CdZn5SeTe5 (space group No. 156) by HSE06 -> theoretical largest energy gap near the Fermi level 1.885 eV, theoretical ε(lowest unoccupied) − ε(highest occupied) 1.885 eV
potassium tantalate (KTaO3) (space group No. 221), platinum substituting for tantalum (Pt_Ta), 1 of 7 replaced by MVS -> theoretical largest energy gap near the Fermi level 3.035 eV, theoretical ε(lowest unoccupied) − ε(highest occupied) 0.000 eV; vs experiment: undoped KTaO3 (cubic perovskite, Pm-3m): band gap = 3.65 eV (77 K, second of two analyses of same data, Faraday effect)
SnGeSi10 (space group No. 25), indium substituting for tin (In_Sn), 1 of 4 replaced by HSE06 -> theoretical largest energy gap near the Fermi level 0.411 eV, theoretical ε(lowest unoccupied) − ε(highest occupied) 0.000 eV
Cd5Zn5S8Se2 (space group No. 8) by TM -> theoretical largest energy gap near the Fermi level 1.287 eV, theoretical ε(lowest unoccupied) − ε(highest occupied) 1.287 eV